According to ωB97M-V//ωB97X-D3(BJ), the gas-phase dissociative ionization e⁻ + AcOnBu → CH3C(O)OCH2 + nPr⁺ (rearranged) + 2 e⁻ (parent molecule: butyl acetate) (remark: a structure keeps a stray imaginary mode) has a thermodynamic threshold energy at 0 K of 10.83 eV.

According to CCSD(T)//ωB97X-D3(BJ), the gas-phase dissociative electron attachment e⁻ + CF3OH → CF3⁻ + OH (parent molecule: trifluoromethanol) (remark: not checked against measurements) has a thermodynamic threshold energy at 0 K of 3.11 eV.

At the ωB97M-V//ωB97X-D3(BJ) level, the gas-phase dissociative electron attachment e⁻ + WCpH → WH⁻ + Cp (remark: not checked against measurements) shows a thermodynamic threshold energy at 0 K of 3.14 eV.

According to PBE0-D3(BJ)//ωB97X-D3(BJ), the gas-phase DI channel e⁻ + MoOF₂ → 2e⁻ + MoF₂⁺ + O (remark: not checked against measurements) has a thermodynamic threshold energy at 0 K of 15.34 eV.

At the ωB97M-V//ωB97X-D3(BJ) level, the gas-phase dissociative electron attachment e⁻ + Sn(CH2Ph)Cl3 → SnCl3 + CH2Ph⁻ (remark: not checked against measurements) shows a thermodynamic threshold energy at 0 K of 1.55 eV.

At the PBE0-D3(BJ)//ωB97X-D3(BJ) level, the gas-phase ion-pair formation e⁻ + WCl5(NCMe) → WCl5⁻ + MeCN⁺ + e⁻ (NCMe: acetonitrile) (remark: not checked against measurements) shows a thermodynamic threshold energy at 0 K of 9.34 eV.

At the PBE0-D3(BJ)//ωB97X-D3(BJ) level, F⁺ fragment ion production via e⁻ + CHF₂Cl → CHFCl + F⁺ + 2e⁻ in the gas phase shows a thermodynamic threshold energy at 0 K of 22.33 eV.

At the B2GP-PLYP-D3(BJ)//ωB97X-D3(BJ) level, the gas-phase dissociative ionization e⁻ + Sc(OMe) → Sc⁺ + OCH3 + 2 e⁻ (remark: not checked against measurements; spin-contaminated) shows a thermodynamic threshold energy at 0 K of 10.99 eV.

According to CCSD(T)//ωB97X-D3(BJ), the gas-phase dissociative electron attachment e⁻ + PH2(SiMe3) → PH2⁻ + SiMe3 (remark: not checked against measurements) has a thermodynamic threshold energy at 0 K of 2.00 eV.

At the B2GP-PLYP-D3(BJ)//ωB97X-D3(BJ) level, the gas-phase dissociative electron attachment e⁻ + GaMeBr → GaMe + Br⁻ (remark: not checked against measurements) shows a thermodynamic threshold energy at 0 K of -0.84 eV.

According to CCSD(T)//ωB97X-D3(BJ), dissociative electron ionisation of an isolated V(OH)₄ molecule into V(OH)₃⁺, neutral OH and 2 outgoing electrons (remark: not checked against measurements; some of this molecule's thresholds have a large triples correction) has a thermodynamic threshold energy at 0 K of 11.52 eV.

At the r2SCAN-D4//ωB97X-D3(BJ) level, the gas-phase dissociative electron attachment e⁻ + MgCl(OSiMe3) → MgCl + OSiMe3⁻ (remark: not checked against measurements) shows a thermodynamic threshold energy at 0 K of 1.91 eV.

According to CCSD(T)//ωB97X-D3(BJ), dissociative electron ionisation of an isolated SnF(OH)₂ molecule into SnF(OH)⁺, neutral OH and 2 outgoing electrons (remark: not checked against measurements) has a thermodynamic threshold energy at 0 K of 11.98 eV.

According to PBE0-D3(BJ)//ωB97X-D3(BJ), the gas-phase dissociative ionization e⁻ + SiCl2(SMe2) → SiCl(SMe2)⁺ + Cl + 2 e⁻ (remark: not checked against measurements) has a thermodynamic threshold energy at 0 K of 10.50 eV.

At the ωB97M-V//ωB97X-D3(BJ) level, the gas-phase ion-pair formation e⁻ + CH3C≡CH → C2H⁻ + CH3⁺ + e⁻ (parent molecule: propyne) (remark: not checked against measurements) shows a thermodynamic threshold energy at 0 K of 12.17 eV.

According to PBE0-D3(BJ)//ωB97X-D3(BJ), the gas-phase reaction e + NbF → F⁺ + Nb + 2e (remark: not checked against measurements) has a thermodynamic threshold energy at 0 K of 23.12 eV.